Calculations on a Si_i center in InP (in the lowest-energy configuration along its migration path) with r2SCAN (remark: a rival form or path lies close; this method missed its lab check) yield a relaxation volume (charge +2, Fermi level at the valence band top) of 21.7 Å³ and a relaxation volume (charge +2, Fermi level at the conduction band bottom) of 49.1 Å³.

Calculations on Sr/Ta-substituted TiO2 with the α-PbO2 crystal structure (1 Ti-site Sr and 2 Ti-site Ta per 8 f.u.) (energetically preferred among sampled configurations, mechanically free, C2 structure) with r2SCAN+rVV10 (remark: not checked against measurements; the α-PbO2-type cell is partly reconstructed; the α-PbO2-type cell's phonons weren't tested) yield a shortest lattice constant of 4.656 Å, a middle lattice constant of 5.045 Å, a longest lattice constant of 5.543 Å, a volume per formula unit of 32.47 Å³ and a largest displacement from an ideal site of 0.84 Å.

With HISS, we obtain for V_O near the SiO2/4H-SiC(11-20) interface (4.7 Å into the amorphous SiO2 from interface 2, at a site bonded to 2 Si, Fermi level at the VBM of 4H-SiC, against O2 molecules) (remark: one site in one model; not converged with the cell's size; not checked against measurements) a formation energy (charge +2) of 3.19 eV.

Calculations on the post-reaction complex for the gas-phase ligand metathesis HfCl4 + Al(C2H5)3 → Hf(C2H5)Cl3 + Al(C2H5)2Cl (singlet state) with PW6B95-D3(BJ)//ωB97X-D3(BJ) (remark: not checked against measurements) yield an enthalpy at 298 K relative to the separated reactants of -91.8 kJ/mol.

With optB88-vdW//r2SCAN+rVV10, we obtain for benzenethiol adsorbed on a-Si3N4 with 4.3 NH2/nm² and 4.3 NH/nm² (surface cell area 1.16 nm²) (remark: not checked against measurements; one patch of a glass that a learned potential made; the slab has a lower form) a molecular adsorption energy (negative if bound) of -0.91 eV.

With HSE06-D3(BJ)//r2SCAN+rVV10, we obtain for the ligand transfer F* + SiCl2(CH3)2 → Cl* + SiFCl(CH3)2, which hands Cl to the added Zr atom (originally bonded to 6 F) on β-ZrF4(100) with one added ZrF4 unit (1.54 nm² supercell) (remark: not checked against measurements) an adsorption energy before reaction (negative if bound) of -0.67 eV, a reaction energy (from the separated reactants to the separated products) of -0.02 eV, a reaction energy (from the separated reactants to the adsorbed products, before desorption) of -0.91 eV, a desorption energy of the gaseous product of 0.89 eV and a reaction energy (from the separated reactants to the separated products, in the surface's lowest form found) of -0.17 eV.

Calculations on the N_O-V_O associate in InGaZnO4 (space group P2/m, No. 10) (two O sites in an ordered cation arrangement, one with 2 Ga + 2 Zn neighbours (mean distance 2.03 Å), the other with 3 In + 1 Zn (mean distance 2.12 Å), net moment of 1 μB in charge state +2 and 0 μB in charge state +1, taking the metastable configuration of charge state +1) with HISS (remark: the pair isn't bound at some charges; such barriers missed their lab check, and real ones can be far lower) yield a classical capture barrier from the configuration-coordinate curves (electron capture at charge +2) of 0.15 eV, a Marcus capture barrier (electron capture at charge +2) of 0.09 eV, a classical capture barrier from the configuration-coordinate curves (hole capture at charge +1) of 0.22 eV and a Marcus capture barrier (hole capture at charge +1) of 0.19 eV.

Calculations on the reaction Al(C2H5)2Cl* → Al(C2H5)2* + Cl* on Al-terminated γ-TiAl(110) with r2SCAN+rVV10//rev-vdW-DF2 (remark: the same calculation in rev-vdW-DF2 missed its lab check; the slab's lower magnetic state isn't used; a reactant or product has no intact minimum) yield an activation barrier from the adsorbed reactant of 0.26 eV and an energy of the transition state relative to the gas-phase reactant of -1.41 eV.

With DLPNO-CCSD(T)/CBS//B3LYP-D4 plus ωB97M-V/SMD solvation, we obtain for the reaction of Si(NH2)F2-NH2 (SiN cluster model) with liquid water to break the Si-N bond (3 additional explicit water molecules, pure water, associative mechanism) (remark: this method missed its lab check; in ωB97M-V/SMD it lies below a neighboring minimum, so is no barrier from that side) a Gibbs energy of the first transition state relative to the separated reactants (Si-O forms, 25 °C) of 35.0 kJ/mol, a Gibbs energy of the second transition state relative to the separated reactants (H transfer, 25 °C) of 46.3 kJ/mol and a Gibbs energy of the third transition state relative to the separated reactants (2 H transfers, 25 °C) of 45.5 kJ/mol.

Calculations on ScNi2Si2 (space group I4/mmm, No. 139) (DFT-r2SCAN optimised crystal structure) with LAK yield a ballistic conductance per area (across the (001) plane) of 0.976 ×10¹⁵ S/m², a ballistic conductance per area (across the (100) plane) of 0.737 ×10¹⁵ S/m², a ballistic conductance per area (across the (110) plane) of 0.692 ×10¹⁵ S/m², a ballistic conductance per area (across the (101) plane) of 0.782 ×10¹⁵ S/m² and a ballistic conductance per area (across the (111) plane) of 0.722 ×10¹⁵ S/m².

With r2SCAN+rVV10//rev-vdW-DF2, we obtain for AlH2(N(CH3)2)/RuAl(100) (Al-terminated) (remark: the same calculation in rev-vdW-DF2 missed its lab check) an adsorption energy (negative if bound) of -2.96 eV and a formation energy (against Al(s), CH4(g), NH3(g) and H2(g)) of -0.22 eV.

With r2SCAN + T-matrix and Boltzmann transport, we obtain for Mo on Si's site in 4H-SiC (space group P63mc) (4H polytype, quasi-cubic (k) Si site, neutral, 2 unpaired electrons, averaged over directions) (remark: this method missed its lab check; leaves out scattering by the defect's spin or reorientation; rough, as it's largely extrapolated to long waves) a lattice thermal conductivity at 300 K (1e21 defects/cm³) of 62.6 W/(m K).

Calculations on an O atom (bonded to 3 In; to 4 In without the defect; 2.79 Å from the defect) at an O vacancy (charge +2; the missing O was bonded to 3 In; nearest metals In at 2.2 Å, In at 2.4 Å, In at 2.6 Å, In at 3.2 Å and In at 3.6 Å) in amorphous In2O3 with LAK on r2SCAN geometries (remark: such values missed their lab check; a learned potential made the glass) yield a quadrupole coupling C_Q of ¹⁷O of 5.07 MHz.

With r2SCAN+rVV10, we obtain for the removal of one surface atom as RuO3(g) on initially unpassivated ruthenium (10-10) surface with oxygen adsorbed to an areal density of 17.4 atoms/nm² (0.92 nm² supercell) (remark: not checked against measurements; a rebuilt layer, which a real surface needn't reach; an upper bound; r2SCAN+rVV10's magnetism here may be an artefact) a removal energy (at the easiest site found, with any ligands taken from the surface) of 5.81 eV.

With r2SCAN, we obtain for (Ca, Si)-codoped w-Al0.67Sc0.33N with Ca on 8.33% and Si on 8.33% of cation sites (stress-free, Al24Sc16Si4Ca4N48 SQS supercell, one configuration) (remark: the same calculation in r2SCAN+rVV10 missed its lab check) an optical permittivity perpendicular to c of 5.07 and an optical permittivity along c of 5.27.

Calculations on a free-standing (111) film of 5 cation layers cut from cubic P-43m HfO2 (bare, held to its symmetry) with r2SCAN+rVV10 (remark: not checked against measurements; keeps its phase only while its symmetry is held) yield a spacing between cation layers 1 and 2 (counted from the face with the higher vacuum level) of 2.875 Å, a spacing between cation layers 2 and 3 (counted from the face with the higher vacuum level) of 2.925 Å, a spacing between cation layers 3 and 4 (counted from the face with the higher vacuum level) of 2.923 Å and a spacing between cation layers 4 and 5 (counted from the face with the higher vacuum level) of 2.871 Å.